Computed values

We ran r²SCAN+U on Ni2MoO6 (space group P-31m) and found that its formation energy is -1.27 eV per atom.
When orthorhombic P₂O₂Te (space group Cmce, orthorhombic) is calculated with r²SCAN+rVV10, the formation energy is -1.01 eV per atom.
When monoclinic CuAl₂SiTe₆ (space group P2/m, monoclinic) (spin-paired calculation) is calculated with r²SCAN+rVV10, the formation energy is -0.29 eV per atom.
When tetragonal In₅As₄P (space group I4/m, tetragonal) is calculated with r²SCAN+rVV10, the formation energy is -0.15 eV per atom.
When Zr3Se5 (space group Cmc21) is calculated with r²SCAN+rVV10, the formation energy is -1.59 eV per atom.
When CrAg (space group P4/mmm) (no spin) is calculated with DFT-r2SCAN, the formation energy is 0.96 eV per atom.
When monoclinic MgGeO₂(OH)₂ (space group P2₁, monoclinic) is calculated with HSE06+D3, the formation energy is -1.82 eV per atom.
When orthorhombic FeCo₄Pt₂Ga (space group Amm2, orthorhombic) is calculated with DFT-r2SCAN, the formation energy is -0.17 eV per atom.
When monoclinic Tm₃ScS₆ (space group C2/m, monoclinic) is calculated with DFT-r2SCAN, the formation energy is -2.33 eV per atom.
We ran r²SCAN+rVV10 on trigonal ErH₂(BH₄) (space group P3̄, trigonal) and found that its formation energy is -0.42 eV per atom.
When monoclinic Sc₈Ti₁₀N₂₁ (space group C2/m, monoclinic) is calculated with DFT-r2SCAN, the formation energy is -1.82 eV per atom.
We ran DFT-r2SCAN on Li8O(SO4)3 (space group Fm-3c) and found that its formation energy is -1.90 eV per atom.